Calculated properties

formula  space group  system  functional  remark  result  measured
trigonal InZnMoF6  P312, #149  -  PBEsol+DMFT  -  largest local d moment surviving at long times in the paramagnet 2.875 μB; largest instantaneous d-shell magnetic moment 2.967 μB  -
rhombohedral ScMgS2  R-3m, #166  -  PET-OMAD-S (machine-learned potential)  -  G_VRH 49.82 GPa; VRH Young's modulus 125.6 GPa; C11 147.1 GPa; C12 52.32 GPa; C13 61.14 GPa; C33 145.1 GPa  -
rhombohedral Ga5N3As2  R3m, #160  +2% biaxial strain in the (10-10) plane  r2SCAN  -  lowest zone-center optical phonon frequency (negative if imaginary) 51.81 cm^-1  -
cubic Al2Rh6B  Fm-3m, #225  -  r2SCAN  -  DOS within ~0.2 eV of EF 0.679 states/eV per atom  -
BaY2O2  I4/mmm  -  r2SCAN  without LO-TO splitting  highest Γ-point phonon frequency 498 cm^-1  -
rhombohedral boron monoselenide  R-3m, #166  +1.6% biaxial strain in the (0001) plane  GW (G0W0@r2SCAN)  -  calculated Eg 2.7 eV  -
Ru2Ge3  P-4c2  +3% biaxial strain in the (001) plane  r2SCAN  -  a 5.909 Å; unit-cell parameter c 9.044 Å; crystal density 8.835 g/cm^3; nearest-neighbor distance averaged over all atoms 2.441 Å; distance from ruthenium to the closest atom in its first coordination shell 2.415 Å; longest Ru bond length in the first coordination shell 2.721 Å  unstrained Ru2Ge3 (orthorhombic, Pbcn): density = 9.23 g/cm³; unstrained Ru2Ge3 (tetragonal Ru2Si3 type, P-4c2): a = 5.709 Å (x-ray diffraction)
monoclinic ordered CaZn1.5Cd0.5SeTe2  C2, #5  -  vdW-DF2  -  calculated minimum vertical band gap 0.658 eV  -
monoclinic AgYS2  C2, #5  -  HSE06  -  calculated minimum vertical band gap 3.319 eV  -
tetragonal HgIrCu2  P4/mmm, #123  on the lattice of Cu2IrZn  HSE06  -  DOS within ~0.2 eV of EF 0.347 states/eV per atom; Fermi velocity averaged over the Fermi surface 6.625 10⁵ m/s  -
tetragonal PbSnIn2  I-4m2, #119  +2% uniaxial strain along [010]  LDA  -  atomic volume 26 Å3/atom  -
orthorhombic Sn2PtCdO6  Cmmm, #65  -0.75% uniaxial strain along [001]  HSE06  -  atomic volume 12 Å3/atom  -
NaGeAs  P63mc  -  PBEsol  -  lowest zone-center optical phonon frequency (negative if imaginary) 40.14 cm^-1; mean κ_lat (T = 300 K) 3.325 W/mK; lattice thermal conductivity perpendicular to the c axis at 300 K 4.208 W/mK; lattice thermal conductivity in the c direction at 300 K 1.557 W/mK; average κL at 300 K (isotopically pure) 3.378 W/mK  -
GdYBi  I4/mmm  -  HSE06  -  atomic volume 30 Å3/atom  -
tetragonal PtLaMg  P4/nmm, #129  -  MACE-MPA-0 (machine-learned potential)  -  atomic volume 24 Å3/atom  -
tetragonal Al2AgLiSe4  I-4, #82  -  LDA  -  formation energy from the elements -0.8 eV/atom  -
rhombohedral ordered Ba0.5Ca0.5Te  R3m, #160  -  B3LYP  -  calculated minimum vertical band gap 3.236 eV  -
orthorhombic Sc2MgO4  Cmcm, #63  -  PBEsol  -  average electron effective mass 1.11 m_e  -
cubic Ni7Co  Fm-3m, #225  on the lattice of CoIr7  PBEsol+SOC  -  magnetization M 0.9 μB/atom  -
rhombohedral AlBiO3  R-3c, #167  -  rMS-RPBEl  -  calculated minimum vertical band gap 2.763 eV  -
monoclinic BiSb3O2Se4  Cm, #8  -  r2SCAN+D3(BJ)-ATM  doubtful  one-third of the trace of the high-frequency dielectric tensor 14.31; directionally averaged long-wavelength refractive index 3.784  -
MgHfBi  P4/nmm  -  HISS  -  atomic volume 24 Å3/atom  -
tetragonal NiRuY4  I422, #97  -  HSE06  -  DOS within ~0.4 eV of EF 0.881 states/eV per atom; maximum zone-centre phonon frequency ω_max of the modelled cell 181.2 cm^-1  -
tetragonal SnLaAl  P4/nmm, #129  -  r2SCAN  -  formation energy from the elements -0.5 eV/atom  -
monoclinic ordered Sc0.25In0.25Al0.5N  P2/m, #10  -1% biaxial strain in the (001) plane  PBEsol  -  atomic volume 10 Å3/atom  -
tetragonal AlAgZr2  P4/mmm, #123  +1% uniaxial strain along [110]  MS-B86bl  -  atomic volume 19 Å3/atom  -
AgIn2PSe2  I-4m2  -0.5% biaxial strain in the (001) plane  optPBE-vdW  -  lowest zone-center optical phonon frequency (negative if imaginary) 25.63 cm^-1  -
tetragonal ordered Sc0.5In0.5N  P4/nmm, #129  -0.75% biaxial strain in the (001) plane  r2SCAN  -  energy difference ΔE with respect to the unstrained lattice 1.696 meV per atom; average in-plane stress (tensile positive) -2.758 GPa  -
hexagonal RuZrC  P-62m, #189  -  r2SCAN  -  formation energy from the elements -0.4 eV/atom  -
trigonal Zr3SSe5  P3m1, #156  -  rVV10  -  a 3.802 Å; unit-cell parameter c 18.36 Å; crystal density 5.062 g/cm^3; nearest-neighbor distance averaged over all atoms 2.694 Å  -
TaWAl  Fmm2  -  PBEsol  -  bulk resistivity at room temperature 31 μΩ cm  -
rhombohedral Pd3ZnY2  R-3m, #166  -  PBEsol+SOC  -  DOS within ~0.2 eV of EF 0.512 states/eV per atom  -